Calculated properties

compound & system & theory & remark & result \\
\hline
reaction in water in which HO₂⁻ retains its O–O bond while cleaving the Si–O bond of a Si(OSiH₃)F₂-OSiH₃ cluster used to model SiO₂ & associative attack at 1 molar etchant, with 3 more water molecules included explicitly & ωB97M-V/SMD//B3LYP-D4 & this method missed its lab check & electronic energy of the fourth transition state relative to the separated reactants (Si-O breaks) -72.3 kJ/mol; electronic energy of the product complex relative to the separated reactants -102.3 kJ/mol \\
aqueous cleavage of the Si-N bond of SiF3-NHSiH3 (a cluster model of silicon nitride) by water (helped by NH4⁺) & associative attack at 1 molar etchant, with 3 more water molecules included explicitly & ωB97M-V/SMD//B3LYP-D4 & this method missed its lab check; no saddle was found, so a constrained structure stands in for it & electronic energy of the fourth transition state relative to the separated reactants (Si-N breaks) -50.6 kJ/mol \\